Relaxed structures from a DFT study of Bi on P's site at the In core of the 30° Shockley partial in InP (F-43m)

They can include metastable forms and reference structures, such as a clean host or a free molecule. Learned potentials proposed many of the starting structures, and made any amorphous part.

The defect in the dipole's cell (BiIn288P287, charge +3, net moment 1 μB), relaxed in r2SCAN:
576
Lattice="22.3452 -20.4671 0.9988 21.172 20.4671 -0.9253 0 0 16.707" pbc="T T T"
P 13.02 9.751 -0.381
P 27.511 9.79 -0.253
In 15.44 10.615 -0.274
In 29.908 10.646 -0.346
P 15.472 13.185 -0.258
P 17.896 6.384 -0.223
P 25.14 6.378 -0.185
In 20.311 7.226 -0.186
In 27.532 7.244 -0.239
P 20.285 9.782 -0.209
In 22.696 10.63 -0.201
P 22.702 13.185 -0.169
In 17.901 14.028 -0.179
In 25.106 14.039 -0.202
P 22.806 2.966 -0.096
In 17.967 3.833 -0.149
In 25.198 3.828 -0.113
P 18 16.59 -0.076
P 25.134 16.592 -0.123
In 20.419 17.467 -0.063
In 15.862 0.437 0.038
In 22.942 0.416 0.039
In 30.113 0.517 0.036
P 13.524 -0.482 0.14
P 25.539 -3.848 0.224
In 20.698 -2.983 0.175
In 13.549 -3.035 0.29
In 27.941 -3.005 0.284
P 30.523 -7.249 0.406
In 11.177 -6.562 0.479
In 32.942 -6.374 0.508
P 11.228 -4.05 0.49
P 32.975 -3.773 0.457
P 8.74 -7.284 0.615
In 6.351 -3.008 0.733
In 35.423 -2.962 0.839
P 6.392 -0.446 0.866
In 4.06 0.467 0.981
P 42.948 -0.437 1.077
In 40.563 0.436 1.133
P 35.631 -0.396 1.188
P 4.409 3 1.236
In 6.863 3.826 1.301
P 6.922 6.382 1.42
In 35.963 3.942 1.504
P 35.978 6.472 1.549
P 9.975 -0.639 1.628
In 9.362 7.188 1.621
P 11.895 2.913 1.719
P 33.548 3.167 1.728
In 31.133 7.315 1.717
P 31.132 9.848 1.733
In 11.799 10.639 1.675
P 14.252 6.365 1.775
P 28.752 6.419 1.848
P 16.659 9.779 1.824
In 26.306 10.639 1.842
In 14.307 3.81 1.851
In 28.78 3.877 1.932
P 21.524 6.377 1.91
In 16.671 7.219 1.856
In 23.928 7.23 1.903
P 23.904 9.782 1.884
In 19.079 10.624 1.881
P 19.099 13.184 1.911
P 26.306 13.189 1.872
In 21.514 14.04 1.929
P 19.183 2.974 1.961
P 26.411 2.975 1.983
In 21.589 3.824 1.981
P 21.583 16.598 2.02
In 23.992 17.469 1.994
P 31.304 -0.452 2.121
P 24.163 -0.443 2.137
In 12.246 0.404 2.144
In 19.35 0.426 2.143
In 26.545 0.426 2.124
In 33.536 0.687 2.14
In 21.953 -16.612 2.233
P 16.953 -0.43 2.188
P 19.537 -17.477 2.273
P 22.01 -14.058 2.325
In 24.429 -13.21 2.336
In 21.992 -6.392 2.343
P 21.911 -3.839 2.273
In 17.1 -2.98 2.298
In 24.314 -2.996 2.292
In 17.22 -13.167 2.387
P 24.446 -10.652 2.371
P 17.205 -10.623 2.419
In 19.617 -9.784 2.372
In 26.867 -9.815 2.42
P 26.854 -7.252 2.393
P 19.582 -7.233 2.357
In 14.754 -6.396 2.443
P 14.708 -3.844 2.405
P 29.226 -3.844 2.381
In 29.273 -6.414 2.473
In 9.965 -3.101 2.472
In 31.648 -3 2.466
P 31.728 -10.7 2.568
In 12.375 -9.799 2.562
P 12.357 -7.258 2.605
P 34.169 -7.245 2.616
In 7.535 -6.435 2.712
In 36.602 -6.425 2.817
P 7.564 -3.886 2.77
In 7.823 0.426 2.797
P 36.669 -3.851 2.9
In 39.12 -3.02 2.997
P 2.972 -0.439 3.088
In 0.589 0.438 3.137
P 39.356 -0.461 3.2
In 36.999 0.427 3.257
P 8.137 2.924 3.373
P 37.119 2.986 3.541
In 10.595 3.713 3.746
P 10.587 6.298 3.731
In 34.778 7.3 3.654
In 32.333 4.021 3.819
P 32.349 6.533 3.801
In 13.004 7.193 3.84
P 13.012 9.77 3.78
In 29.921 10.672 3.834
In 27.536 7.267 3.935
P 27.52 9.812 3.925
In 15.435 10.62 3.9
P 15.463 13.19 3.916
P 15.532 2.959 3.973
P 30.011 2.999 3.996
In 17.953 3.813 4.034
P 17.891 6.37 3.956
P 25.146 6.388 3.992
In 20.307 7.22 3.994
P 20.291 9.777 3.97
In 22.702 10.633 3.977
P 22.72 13.191 4.007
In 17.89 14.029 3.998
In 25.128 14.055 3.975
P 22.809 2.973 4.08
In 25.198 3.837 4.061
P 17.955 16.592 4.088
P 25.201 16.614 4.052
In 20.38 17.459 4.109
P 27.733 -0.456 4.236
P 20.581 -0.437 4.222
In 15.666 0.417 4.24
In 22.967 0.425 4.216
In 30.086 0.441 4.196
P 23.135 -17.474 4.319
In 25.56 -16.614 4.331
In 18.352 -16.603 4.372
P 25.63 -14.058 4.428
In 20.813 -13.197 4.419
P 23.205 -7.243 4.438
In 18.378 -6.39 4.448
P 18.309 -3.84 4.382
P 25.552 -3.849 4.389
In 20.703 -2.987 4.353
In 27.963 -3.008 4.437
P 13.225 -0.438 4.369
P 18.398 -14.051 4.459
In 28.057 -13.219 4.5
P 28.089 -10.655 4.52
P 20.816 -10.642 4.457
In 16.006 -9.784 4.519
In 23.232 -9.8 4.455
P 15.975 -7.24 4.515
In 25.622 -6.409 4.469
In 13.477 -2.985 4.473
P 13.603 -10.637 4.616
In 30.517 -9.82 4.636
P 30.528 -7.24 4.577
P 32.992 -3.77 4.562
In 32.95 -6.368 4.676
In 11.114 -6.348 4.666
P 11.059 -3.762 4.684
P 8.734 -7.249 4.794
In 6.444 -3.001 4.901
In 35.449 -3.016 4.988
P 6.734 -0.442 4.991
In 4.29 0.426 5.127
P 35.782 -0.465 5.344
P 42.884 -0.447 5.266
In 40.51 0.436 5.324
In 33.547 0.677 5.326
P 4.446 2.979 5.403
In 6.888 3.809 5.458
In 35.978 3.935 5.638
P 6.934 6.372 5.583
P 35.983 6.466 5.723
In 9.367 7.188 5.789
In 11.798 10.643 5.846
P 11.844 2.878 5.925
P 33.572 3.14 5.857
P 14.238 6.34 5.944
In 31.13 7.32 5.905
P 31.13 9.852 5.915
In 14.278 3.778 6.034
P 28.75 6.421 6.016
In 16.659 7.208 6.03
P 16.654 9.772 5.995
In 26.304 10.634 6.023
P 19.189 2.974 6.137
In 28.778 3.877 6.055
P 21.526 6.377 6.089
In 23.93 7.229 6.08
P 23.902 9.78 6.064
In 19.075 10.62 6.053
P 19.1 13.181 6.081
P 26.3 13.183 6.058
In 21.516 14.04 6.099
In 23.998 17.478 6.145
P 26.41 2.976 6.154
In 21.594 3.825 6.16
P 21.589 16.599 6.173
P 16.972 -0.438 6.289
P 24.157 -0.443 6.326
P 31.441 -0.395 6.258
In 19.363 0.426 6.283
In 26.537 0.427 6.309
P 19.524 -17.478 6.448
In 21.941 -16.609 6.412
P 22.005 -14.054 6.502
In 24.423 -13.2 6.513
P 24.446 -10.643 6.547
P 19.581 -7.233 6.541
In 21.991 -6.394 6.523
P 14.709 -3.853 6.534
P 21.909 -3.84 6.452
P 29.244 -3.828 6.54
In 17.099 -2.987 6.459
In 24.311 -2.996 6.453
In 17.223 -13.168 6.559
P 17.206 -10.624 6.603
In 19.617 -9.784 6.551
In 26.869 -9.808 6.599
P 26.861 -7.243 6.568
In 14.759 -6.403 6.601
In 29.282 -6.401 6.642
In 31.664 -2.958 6.552
In 12.107 0.396 6.564
P 31.73 -10.7 6.741
In 12.374 -9.802 6.694
P 12.36 -7.263 6.693
P 34.165 -7.24 6.79
In 7.529 -6.449 6.906
In 9.93 -3.101 6.915
In 36.601 -6.429 7
P 7.533 -3.905 6.995
P 36.658 -3.854 7.091
In 39.106 -3.014 7.178
P 2.995 -0.427 7.179
In 7.681 0.441 7.224
In 0.603 0.438 7.262
P 39.309 -0.451 7.403
In 36.954 0.48 7.452
P 8.091 2.958 7.575
P 9.933 -0.63 7.74
P 37.111 3.017 7.712
In 34.773 7.322 7.818
In 10.562 3.729 7.941
P 10.577 6.307 7.908
P 13.022 9.749 7.935
In 32.339 3.956 7.951
P 32.366 6.484 7.967
In 13.004 7.179 8.008
In 29.908 10.646 8.019
P 15.558 2.969 8.147
P 17.896 6.386 8.132
In 27.534 7.243 8.114
P 20.285 9.782 8.148
P 27.511 9.789 8.104
In 15.439 10.618 8.074
P 15.47 13.189 8.093
P 29.99 3.045 8.152
In 17.966 3.834 8.207
In 25.199 3.829 8.238
P 25.141 6.379 8.172
In 20.31 7.227 8.17
In 22.696 10.63 8.154
P 22.701 13.185 8.186
In 17.899 14.031 8.169
In 25.106 14.039 8.153
P 17.998 16.596 8.237
P 25.134 16.592 8.231
In 30.137 0.518 8.282
P 22.807 2.967 8.26
In 20.418 17.468 8.273
P 20.543 -0.431 8.407
P 27.794 -0.442 8.388
In 15.862 0.437 8.394
In 22.943 0.417 8.401
P 23.14 -17.476 8.485
In 18.358 -16.599 8.549
In 25.568 -16.618 8.49
In 20.698 -2.982 8.532
P 13.524 -0.482 8.495
P 25.632 -14.061 8.594
P 18.399 -14.048 8.635
In 20.813 -13.197 8.598
P 20.819 -10.643 8.634
In 23.233 -9.8 8.633
P 23.211 -7.243 8.614
In 18.366 -6.383 8.627
In 25.626 -6.408 8.643
P 18.295 -3.83 8.562
P 25.537 -3.848 8.551
In 13.55 -3.034 8.647
In 27.936 -3.003 8.574
In 28.062 -13.234 8.667
P 28.089 -10.666 8.694
In 15.993 -9.776 8.695
P 15.957 -7.227 8.696
P 30.523 -7.249 8.749
P 32.968 -3.766 8.669
P 13.577 -10.604 8.79
In 30.517 -9.833 8.812
In 11.177 -6.562 8.835
In 32.938 -6.371 8.85
P 11.228 -4.05 8.847
P 8.74 -7.284 8.975
In 6.352 -3.008 9.088
In 35.415 -3.016 9.171
P 6.392 -0.447 9.22
In 4.059 0.465 9.336
P 42.933 -0.436 9.434
P 35.703 -0.445 9.515
In 40.544 0.436 9.492
P 4.407 2.997 9.59
In 6.862 3.821 9.654
In 35.987 3.958 9.812
P 6.919 6.376 9.773
In 33.54 0.686 9.938
P 35.98 6.482 9.888
P 9.975 -0.64 9.983
In 9.36 7.179 9.972
In 11.811 10.598 10.002
P 11.894 2.914 10.072
P 33.568 3.166 10.051
P 14.248 6.369 10.121
In 31.146 7.292 10.074
P 31.137 9.829 10.091
In 14.304 3.813 10.202
P 28.759 6.411 10.198
In 16.668 7.222 10.208
P 16.654 9.783 10.176
P 23.903 9.782 10.24
In 19.074 10.628 10.234
In 26.305 10.637 10.199
P 26.305 13.188 10.228
P 19.184 2.974 10.316
P 26.417 2.97 10.332
In 21.59 3.825 10.337
In 28.783 3.868 10.254
P 21.523 6.377 10.266
In 23.928 7.23 10.259
P 19.095 13.19 10.263
In 21.511 14.043 10.281
In 23.986 17.469 10.345
P 31.338 -0.356 10.424
P 21.574 16.602 10.366
P 16.953 -0.429 10.544
P 24.19 -0.442 10.489
In 12.245 0.405 10.498
In 19.35 0.427 10.5
In 26.578 0.422 10.468
P 19.531 -17.477 10.623
In 21.95 -16.614 10.584
P 21.926 -3.836 10.624
In 24.333 -2.995 10.638
In 31.519 -2.912 10.552
P 22.006 -14.059 10.678
In 17.225 -13.164 10.733
In 24.426 -13.213 10.688
P 24.442 -10.653 10.723
In 19.619 -9.781 10.723
P 26.854 -7.252 10.745
P 19.585 -7.231 10.71
In 21.996 -6.39 10.696
P 29.163 -3.847 10.686
In 17.102 -2.98 10.655
P 17.207 -10.621 10.77
In 26.863 -9.818 10.772
In 14.754 -6.398 10.797
In 29.278 -6.424 10.815
P 14.71 -3.846 10.761
In 9.964 -3.102 10.828
P 31.727 -10.712 10.92
In 12.376 -9.805 10.915
P 34.185 -7.296 10.933
P 12.358 -7.263 10.959
In 7.534 -6.434 11.069
P 7.562 -3.886 11.126
In 36.604 -6.428 11.177
P 36.72 -3.846 11.231
In 7.823 0.425 11.151
In 39.155 -3.016 11.321
P 2.964 -0.44 11.442
In 0.579 0.435 11.492
P 39.307 -0.447 11.559
In 36.969 0.515 11.609
P 8.136 2.922 11.727
P 37.114 3.046 11.887
In 34.784 7.288 12.005
In 10.595 3.711 12.1
P 10.585 6.294 12.085
P 13.009 9.762 12.133
In 32.326 3.955 12.169
P 32.368 6.476 12.153
In 13.004 7.187 12.193
In 29.924 10.663 12.187
P 15.529 2.963 12.327
P 17.887 6.373 12.309
P 25.149 6.383 12.345
In 20.303 7.223 12.347
In 27.541 7.257 12.288
P 20.286 9.78 12.323
P 27.523 9.803 12.278
In 15.43 10.618 12.255
In 22.698 10.635 12.33
P 15.464 13.191 12.273
In 25.124 14.055 12.328
P 22.815 2.97 12.433
P 29.992 3.013 12.354
In 17.951 3.815 12.387
In 25.205 3.833 12.413
P 22.716 13.194 12.36
In 17.891 14.038 12.351
P 17.956 16.604 12.44
P 25.194 16.614 12.406
In 20.382 17.46 12.462
P 27.783 -0.451 12.587
P 20.591 -0.437 12.574
In 15.663 0.421 12.594
In 22.981 0.421 12.567
In 30.129 0.48 12.555
P 23.126 -17.478 12.672
In 18.367 -16.587 12.723
In 25.552 -16.622 12.684
P 18.318 -3.839 12.735
P 25.565 -3.845 12.744
In 20.716 -2.988 12.706
P 13.224 -0.438 12.722
P 25.618 -14.069 12.782
P 18.399 -14.038 12.812
In 20.815 -13.191 12.773
P 20.817 -10.637 12.81
In 23.233 -9.796 12.809
P 23.21 -7.239 12.791
In 18.379 -6.39 12.801
In 25.628 -6.407 12.823
In 13.477 -2.986 12.827
In 27.979 -3.004 12.793
In 28.045 -13.24 12.853
P 28.065 -10.681 12.873
In 16.006 -9.788 12.872
P 30.487 -7.297 12.933
P 15.976 -7.243 12.868
Bi 33.004 -3.747 12.854
P 13.603 -10.648 12.968
In 30.49 -9.867 12.989
In 32.947 -6.594 13.036
In 11.114 -6.352 13.02
P 11.059 -3.766 13.038
P 8.735 -7.257 13.148
In 6.438 -3 13.255
P 6.732 -0.442 13.344
In 35.678 -2.936 13.385
In 4.289 0.424 13.478
P 42.867 -0.444 13.619
P 35.764 -0.372 13.714
In 40.491 0.442 13.679
P 4.444 2.977 13.755
In 6.886 3.804 13.812
P 6.93 6.366 13.937
In 35.989 3.943 14.017
P 35.98 6.471 14.086
In 9.364 7.179 14.145
P 33.571 3.143 14.248
In 11.808 10.601 14.224
In 33.557 0.651 14.251
P 11.843 2.879 14.279
P 14.234 6.346 14.305
In 31.141 7.298 14.253
P 16.651 9.772 14.35
P 31.135 9.833 14.262
In 14.276 3.782 14.39
In 28.774 3.874 14.441
P 21.525 6.376 14.439
P 28.755 6.415 14.373
In 16.657 7.208 14.384
In 23.929 7.227 14.431
P 23.901 9.779 14.414
In 19.071 10.623 14.407
In 26.303 10.632 14.373
P 19.097 13.185 14.434
P 26.299 13.181 14.408
P 19.19 2.974 14.488
P 26.41 2.969 14.51
In 21.595 3.824 14.509
In 21.514 14.042 14.453
P 21.581 16.602 14.532
In 23.992 17.478 14.501
P 16.973 -0.438 14.639
In 19.364 0.425 14.631
P 24.173 -0.445 14.676
P 31.357 -0.404 14.698
In 26.558 0.421 14.664
P 19.516 -17.473 14.805
In 21.937 -16.609 14.766
P 21.923 -3.838 14.808
In 17.101 -2.988 14.809
In 24.329 -2.998 14.817
P 22.001 -14.055 14.856
In 17.224 -13.166 14.917
In 24.419 -13.203 14.868
P 24.44 -10.646 14.901
In 19.618 -9.783 14.905
P 19.583 -7.232 14.895
P 26.855 -7.249 14.924
In 21.994 -6.393 14.877
P 14.71 -3.855 14.886
P 29.189 -3.842 14.936
In 12.106 0.397 14.917
P 17.205 -10.622 14.958
In 12.376 -9.811 15.048
In 26.863 -9.813 14.955
P 12.361 -7.27 15.046
In 14.759 -6.405 14.954
In 29.279 -6.417 15.008
P 31.727 -10.712 15.097
In 31.579 -2.96 15.124
P 34.18 -7.293 15.182
In 7.527 -6.449 15.256
P 7.53 -3.905 15.346
In 9.928 -3.101 15.267
In 36.603 -6.43 15.356
P 36.717 -3.851 15.507
P 2.995 -0.427 15.531
In 39.149 -3.011 15.564
In 0.604 0.439 15.609
In 7.681 0.441 15.577
P 39.298 -0.443 15.767
In 36.953 0.513 15.87
P 8.091 2.958 15.93
P 9.933 -0.63 16.092
P 37.114 3.045 16.097
In 34.772 7.318 16.189
In 10.563 3.729 16.297
P 10.577 6.307 16.266
P 32.362 6.486 16.33
In 32.329 3.958 16.358
In 13.003 7.18 16.378
P 15.558 2.969 16.5
P 29.982 3.042 16.539
P 23.14 -17.475 16.838
In 25.568 -16.617 16.842
P 20.542 -0.432 16.755
P 27.773 -0.447 16.766
In 18.363 -16.589 16.914
P 25.632 -14.061 16.947
P 18.294 -3.831 16.913
P 18.401 -14.04 16.994
In 20.815 -13.193 16.954
In 28.062 -13.234 17.02
P 28.089 -10.666 17.047
P 20.819 -10.641 16.989
In 23.233 -9.799 16.989
P 15.957 -7.228 17.049
P 23.209 -7.243 16.97
In 18.366 -6.384 16.98
In 25.625 -6.408 17.001
P 13.577 -10.607 17.147
In 15.992 -9.777 17.051
In 30.516 -9.831 17.165
